formula	symmetry	functional	result
C24H14F12N4O8Rh2	P-1	r2SCAN+rVV10	mean Bader charge (Rh) 1.16 e; mean Bader charge (C) 0.80 e; mean Bader charge (O) -1.14 e; mean Bader charge (N) -1.33 e; mean Bader charge (H) 0.06 e; mean Bader charge (F) -0.67 e
Rh3RuLa2Sb4	P-4m2	r2SCAN meta-GGA	mean Bader charge (La) 1.58 e; mean Bader charge (Ru) -0.57 e; mean Bader charge (Rh) -0.89 e; mean Bader charge (Sb) 0.02 e
BiAuCa4O	I4mm	r2SCAN+rVV10	mean Bader charge (Ca) 1.39 e; mean Bader charge (Au) -2.00 e; mean Bader charge (Bi) -2.04 e; mean Bader charge (O) -1.54 e
ZrIr2Zn	P4/mmm	r2SCAN meta-GGA	mean Bader charge (Zr) 1.81 e; mean Bader charge (Ir) -1.15 e; mean Bader charge (Zn) 0.50 e
ZrAuZnGa	Pmmm	r2SCAN meta-GGA	mean Bader charge (Zr) 1.51 e; mean Bader charge (Au) -1.19 e; mean Bader charge (Zn) -0.01 e; mean Bader charge (Ga) -0.31 e
Pt4Fe3Ta2	C2/m	r2SCAN meta-GGA	mean Bader charge (Ta) 1.48 e; mean Bader charge (Fe) 0.40 e; mean Bader charge (Pt) -1.04 e
Ga2Ni	I4/mmm	r2SCAN meta-GGA	mean Bader charge (Ni) -0.57 e; mean Bader charge (Ga) 0.29 e
C2H2F5N3S	P2_1/c	r2SCAN+rVV10	mean Bader charge (C) 0.45 e; mean Bader charge (H) 0.36 e; mean Bader charge (N) -0.51 e; mean Bader charge (S) 3.37 e; mean Bader charge (F) -0.69 e